DFT results

With DD-r2SCAN, we obtain for Au on the Hf site (AuHf) in ordered Hf0.5Zr0.5O2 (Pc, no. 7) (total magnetic moment 1 μB for q = -2 and 0 μB for q = -3) (remark: it has rearranged away from the named sites; one vibration describes it poorly; such values missed their lab check) a Huang Rhys factor (charge -2, from the geometry of charge -3) of 92, an effective phonon energy (charge -2, along the -2/-3 configuration coordinate) of 17 meV, a Huang Rhys factor (charge -3, from the geometry of charge -2) of 74, an effective phonon energy (charge -3, along the -2/-3 configuration coordinate) of 16 meV and an emission width at 0 K (electron capture at charge -2) of 0.39 eV.
With HSE06 hybrid DFT, we obtain for N at an interstitial site (N_i) in monoclinic zirconium oxide (P21/c, no. 14) (total magnetic moment 0 μB for q = -1 and 1 μB for q = -2) (remark: a lower electronic state was found; one charge is never the lowest (negative U); one vibration describes it poorly; such values missed their lab check) a Huang Rhys factor (charge -1, from the geometry of charge -2) of 74, an effective phonon energy (charge -1, along the -1/-2 configuration coordinate) of 43 meV and an effective phonon energy (charge -2, along the -1/-2 configuration coordinate) of 32 meV.
Calculations on an As self-interstitial (As_i) in gallium monoarsenide (net magnetization 0 μB (q = +1), 1 μB (q = 0), metastable geometry for q = 0) with DD-r2SCAN (remark: one vibration describes it poorly; such values missed their lab check) yield a Huang Rhys factor (charge +1, from the geometry of charge 0) of 59, an effective phonon energy (charge +1, along the +1/0 configuration coordinate) of 13 meV, an effective phonon energy (charge 0, along the +1/0 configuration coordinate) of 14 meV and an emission width at 0 K (hole capture at charge 0) of 0.07 eV.
Calculations on Ti on La's site in hexagonal La2O3 (P-3m1) (net spin 1 μB at charge 0 and 0 μB at charge -1, in a metastable form at charge 0) with r2SCAN meta-GGA (remark: the spin is unsure; one vibration describes it poorly; from an extrapolated curve; such values missed their lab check) yield a Huang Rhys factor (charge -1, from the geometry of charge 0) of 50.
With DD-r2SCAN, we obtain for the F-Hf pair (FO–HfSi) in α-quartz silicon(IV) oxide (P3221, no. 154) (net magnetization 1 μB (q = 0), 0 μB (q = -1), metastable geometry for q = 0) (remark: one charge is never the lowest (negative U); it has rearranged away from the named sites; one vibration describes it poorly; such values missed their lab check) a Huang Rhys factor (charge 0, from the geometry of charge -1) of 45, an effective phonon energy (charge 0, along the 0/-1 configuration coordinate) of 42 meV, a Huang Rhys factor (charge -1, from the geometry of charge 0) of 160, an effective phonon energy (charge -1, along the 0/-1 configuration coordinate) of 20 meV, an emission width at 0 K (electron capture at charge 0) of 0.51 eV and an emission width at 0 K (hole capture at charge -1) of 0.54 eV.
Calculations on a vacancy of Sn in rutile SnO2 (P42/mnm) (net spin 0 μB at charge 0 and 1 μB at charge -1, in a metastable form at charge 0) with r2SCAN meta-GGA (remark: the same atoms are lower as another defect; a lower electronic state was found; one vibration describes it poorly; such values missed their lab check) yield a Huang Rhys factor (charge 0, from the geometry of charge -1) of 12, an effective phonon energy (charge 0, along the 0/-1 configuration coordinate) of 60 meV and an effective phonon energy (charge -1, along the 0/-1 configuration coordinate) of 34 meV.
Calculations on Cd on the Ti site (CdTi) in tetragonal strontium titanium oxide (total magnetic moment 0 μB for q = 0 and 1 μB for q = -1) with HSE06 hybrid DFT (remark: one charge is never the lowest (negative U); one vibration describes it poorly; depends on the cell's size; may include a distortion of the host itself; from an extrapolated curve; such values missed their lab check) yield a Huang Rhys factor (charge 0, from the geometry of charge -1) of 39 and a Huang Rhys factor (charge -1, from the geometry of charge 0) of 110.
With HSE06 hybrid DFT, we obtain for B on C's site next to interstitial H in 4H-SiC (P63mc) (on the quasi-cubic site of C, net spin 1 μB at charge -1 and 0 μB at charge -2) (remark: one charge is never the lowest (negative U); the pair isn't bound at some charges; one vibration describes it poorly; from an extrapolated curve; such values missed their lab check) a Huang Rhys factor (charge -2, from the geometry of charge -1) of 16.